Simulation summary

With r2SCAN meta-GGA, we obtain for orthorhombic Mg₁₄FeSn [Amm2, No. 38] a mean Bader basin volume V_Bader of Mg of 14.5 Å³, a mean Bader basin volume V_Bader of Fe of 49.4 Å³ and a mean Bader basin volume V_Bader of Sn of 49.1 Å³.
Calculations on triclinic MnCmGeO₅ [P1̄, No. 2] with HSE06 hybrid DFT yield a calculated band gap of 2.94 eV.
With r2SCAN+U, we obtain for monoclinic Li₂W(PO₄)₂ [P2₁/c, No. 14] an electric field gradient V_zz at Li of -0.125 ×10²¹ V/m², a lithium electric field gradient (EFG) asymmetry parameter of 0.72, a modulus of the lithium nuclear quadrupole coupling e²Qq/h of 0.121 MHz, a max. NQR freq. (Li) of 0.066 MHz, an electric field gradient V_zz at W of -26.2 ×10²¹ V/m² and a tungsten electric field gradient (EFG) asymmetry parameter of 0.29.
With r2SCAN meta-GGA, we obtain for orthorhombic Ca₄CuAg₃ [Pmm2, No. 25] a compression modulus of 39 GPa.